Computed values

Compound & System & Theory & Remark & Defect effective U parameter centered on charge state -1 [eV] \\
\hline
C on Si's site near the interface of nitrided SiO2 on the polar faces of 4H-SiC & 1.1 Å into the 4H-SiC from interface 2, the C face, (000-1), of 4H-SiC against nitrided SiO2, at a site bonded to 2 C + 2 N & DFT-r2SCAN & one site in one model; includes a wider rearrangement of the stack; the same calculation in HSE06 missed its lab check & 0.85 \\